First-principles data

| compound | method | remark | barrier height from the separately adsorbed reactants [eV] |
|---|---|---|---|
| reaction RuCl₂(CO)₃* + H* → RuCl(CO)₃* + HCl* on the Ru(0001) surface | rev-vdW-DF2 | this method missed its lab check; only an estimate, as no saddle converged | 1.73 |
| reaction MoBr₂* + H* → MoBr* + HBr* on the Mo(321) surface | optB88-vdW//rev-vdW-DF2 | the same calculation in rev-vdW-DF2 missed its lab check; the path may rise further; only an estimate, as no saddle converged | 3.28 |